First-principles data

* RuW3CN3 (P-6m2): PET-OMAD-S (machine-learned potential) wavenumber of the lowest-lying optical phonon at the Brillouin zone centre (negative if imaginary) -250.0 cm-1
* ZnAlPTe (R3m): HSE06 calculated band-gap energy 2.0 eV
* Ag4Au2TaNbS8 (No. 115): DD-r2SCANH calculated band-gap energy 2.7 eV
* Ba2AuCu (No. 160): PBEsol wavenumber of the lowest-lying optical phonon at the Brillouin zone centre (negative if imaginary) 48.97 cm-1
* ZrAgGa2 (No. 123): HSE06 wavenumber of the lowest-lying optical phonon at the Brillouin zone centre (negative if imaginary) 93.50 cm-1
* CdSnS2 (P4/mmm), on the lattice of CdPbS2: r2SCAN wavenumber of the lowest-lying optical phonon at the Brillouin zone centre (negative if imaginary) -71.22 cm-1
* ordered AlSe0.5S0.5 (No. 160): PBEsol+D3 hole effective mass (harmonic mean over directions) 0.457 m₀, Voigt–Reuss–Hill shear modulus 21.31 GPa, Hill-averaged Young's modulus 53.16 GPa, second-order elastic constant C11 104.4 GPa, second-order elastic constant C12 28.18 GPa
* Ag2CdSnS2Se2 (No. 42): LAK m_e* 0.13 m₀